PBEsol gives neutral interstitial N in Zr4AsN2S [P-6m2, no. 187] (32-atom simulation cell) a density of states within about 0.4 eV of the Fermi level of 0.379 states/eV per atom.
HISS predicts that Co (cobalt metal) [Fm-3m, no. 225] has a computed band gap of 0.00 eV. Experiment gives it a band gap of 0 eV (A1, metallic, no gap).
SG4 predicts that ScZr2Bi [Cmcm] has a computed band gap of 0.00 eV.
HSE06 gives RbAg3Te2 [C2/m, no. 12] a computed smallest direct gap of 0.987 eV.
LDA gives RbAgGaF6 [C2, no. 5] a computed band gap of 0.00 eV.
MEAM (force field) predicts that Pt3Ni4 [R3m, no. 160] (remark: without LO-TO splitting) has a highest zone-center phonon frequency of 284 cm⁻¹.
HSE06 predicts that a neutral Hf vacancy in HfTiMoCu [P4mm] (32-atom cell) has a density of states within about 0.4 eV of the Fermi level of 0.711 states/eV per atom.
optB88-vdW gives a (11-20) film of ScInAl (roughly 14 Å in thickness, outermost Al sites occupied by Ga) a work function of 4.37 eV.
r2SCAN gives the (110) surface of HfTiPdCu [P4mm] (9.1 Å film) a work function of 4.29 eV.
HSE06 gives Hf3N4 [C2/m] a formation energy of -1.73 eV per atom.
r2SCAN predicts that a sheet of GaSe2 has an electron affinity of 3.87 eV.
LDA predicts that neutral C in an interstitial position in Rh2PdSi2 [P4/mbm, no. 127] (30-atom supercell, referenced to the pure elements) (remark: doubtful: it includes the strain energy of another functional's geometry) has a formation energy of 3.12 eV.
PBEsol predicts that substitutional In on the Cd site in Cd3Zn4Se7 [R3, no. 146] (on 1 of 6 sublattice sites) has a substitution energy of 1.03 eV.
HSEsol predicts that a neutral Co-site vacancy in Ta4CoP [P4/mcc, no. 124] (24-atom simulation cell) has a density of states within about 0.4 eV of the Fermi level of 0.556 states/eV per atom.
MACE-MPA-0 (machine-learned potential) gives the (0001) facet of MgMn2F6 [R-3, no. 148] (film 20.3 angstroms in thickness) (remark: doubtful: the cell's symmetry or starting geometry may have kept it from a lower structure) a surface energy of 0.58 J/m².
SG4 gives the (11-20) facet of Ru (elemental ruthenium) [R-3m, no. 166] (film 6.7 angstroms in thickness) (remark: doubtful: it includes the strain energy of another functional's geometry) a surface energy of 3.73 J/m².
BEEF-vdW gives Sc2Al3SiGe [Cm, no. 8] a formation energy of -0.48 eV per atom.
HSE06 gives ordered Mg0.5Zn0.5S [Cm, no. 8] a computed band gap of 3.93 eV.
PBEsol predicts that a (101) film of Mg5PdAg4 (parent-cubic {510} orientation, thickness of about 13 Å, with replacement of the outermost silver by lithium) has a work function of 3.34 eV.
PBEsol gives YPdAs [Pnma] a formation energy of -1.25 eV per atom.
r2SCAN predicts that a neutral Pt-site vacancy (4-fold site) in Ca2RhPt3Si4 [P-4m2, no. 115] (40-atom simulation cell) has a density of states within about 0.4 eV of the Fermi level of 0.392 states/eV per atom.
PBEsol gives substitutional Sb on the Te site in Y4GeBi2Te [P2/m, no. 10] (on 1 of 4 sublattice sites) a substitution energy of 0.82 eV.
PBEsol gives Li3LaAu4 [C2/m, no. 12] a volume of 18.3 Å³ per atom.
GW (G0W0 from r2SCAN) predicts that neutral He in an interstitial position in CaAlSiN3 (calcium aluminum silicon nitride) [P21, no. 4] (36-atom simulation cell) has a computed widest gap near the Fermi level of 5.314 eV and a computed gap between filled and empty levels of 5.314 eV. Experimentally, undoped CaAlSiN3 (orthorhombic, Cmc21) has a band gap of 4.91 eV.
r2SCAN gives a neutral Sn-site vacancy in Y2MnSnO6 [R3, no. 146] (40-atom supercell, referenced to the pure elements) a formation energy of 2.35 eV.
PET-MAD-S 1.6 (machine-learned potential) predicts that Ti8In [I4/mmm, no. 139] has a volume of 17.7 Å³ per atom.
r2SCAN predicts that a (010) film of Ag5Sn (parent-cubic {110} orientation, thickness of about 9 Å, with replacement of the outermost silver by indium) (remark: doubtful) has a density of states within about 0.2 eV of the Fermi level of 0.338 states/eV per atom.
HSE06 gives a neutral Si-site vacancy (12-fold site) in TiCo6Si5 [P2/m, no. 10] (48-atom simulation cell) a density of states within about 0.4 eV of the Fermi level of 0.199 states/eV per atom, a spin polarisation near the Fermi level of 40.38 % and a largest spin moment on one atom of 1.242 μB.
HSE06 gives a neutral Ag-on-Al antisite in ScAgCuAl [F-43m] (32-atom cell, from the pure elements) (remark: doubtful: it includes the strain energy of another functional's geometry) a formation energy of 1.11 eV.
PBEsol predicts that Rb2Be8As5P [P2/m] has an energy of mixing from RbBe4P3 and RbBe4As3 in the R-3m structure of 3.132 meV/atom.
r2SCAN+SOC predicts that Mg substituting for Sc (8-fold site) in Sc3Pd4Ag [R-3m] (1 in 12) has a density of states within about 0.4 eV of the Fermi level of 0.560 states/eV per atom.
PBEsol predicts that the (110) facet of NbRu3Ge2 [P4/mmm, no. 123] (film 10.6 angstroms in thickness) has a density of states within about 0.2 eV of the Fermi level of 0.486 states/eV per atom.